{"compound": "(001)-oriented Ta2WSi6 surface", "space_group": "C222, #21", "system": "19.6 Å film", "method": "AM05", "work function [eV]": 3.9}
{"compound": "(110)-oriented HfNbCN surface", "space_group": "P4/mmm, #123", "system": "6.7 Å film", "method": "PBE", "work function [eV]": 3.0}
{"compound": "(11-20)-oriented WSiC2 surface", "space_group": "R3m, #160", "system": "4.7 Å film", "method": "r2SCAN", "work function [eV]": 4.7}
{"compound": "Ta2WS6", "space_group": "Cm", "system": "sheet, 1 layer", "method": "LDA", "work function [eV]": 6.1}
{"compound": "BaNi2P2", "space_group": "I4/mmm", "system": "(100) surface, 5.9 Å film", "method": "PBE", "work function [eV]": 3.3}
{"compound": "(111)-oriented Cs2GeI6 surface", "space_group": "Fm-3m, #225", "system": "13.1 Å film", "method": "r2SCAN", "work function [eV]": 5.7}
{"compound": "InVSe4", "space_group": "Pmn21, #31", "system": "two-dimensional crystal, 1 layer", "method": "PBE+D3(BJ)", "remark": "doubtful", "work function [eV]": 5.5}
{"compound": "(110)-oriented half-Heusler TiPtGe surface", "system": "4.2 Å film", "method": "LDA", "work function [eV]": 4.5}
{"compound": "Au3Cu", "system": "(111)-oriented film, about 9 Å thick, with Ni for the outermost Au", "method": "optB86b-vdW", "work function [eV]": 5.1}
{"compound": "AuInSe2", "system": "neutral Au-on-Se antisite (4-fold site) in a sheet, 36-atom cell", "method": "PBE", "remark": "doubtful", "work function [eV]": 4.6}
{"compound": "Li2AuP", "space_group": "P63/mmc", "system": "(0001) surface, 7.8 Å film", "method": "PBEsol", "work function [eV]": 1.9}
{"compound": "(111)-oriented copper surface", "space_group": "Fm-3m, #225", "system": "10.3 Å film", "method": "PBE", "work function [eV]": 4.8, "observed": "work function 4.94 eV (fcc, single crystal, (111) face, photoemission)"}
{"compound": "(100)-oriented MnP-type zirconium monotelluride surface", "system": "14.8 Å film", "method": "optB88-vdW", "work function [eV]": 4.6}
{"compound": "(110)-oriented Mo6C5 surface", "space_group": "C2/m, #12", "system": "13.3 Å film", "method": "PBE", "work function [eV]": 4.0}
{"compound": "HfNi", "system": "(001)-oriented film, about 8 Å thick", "method": "PBEsol", "work function [eV]": 4.1}
{"compound": "(010)-oriented In2Sn surface", "space_group": "C2/m, #12", "system": "6.7 Å film", "method": "PBE", "work function [eV]": 4.0}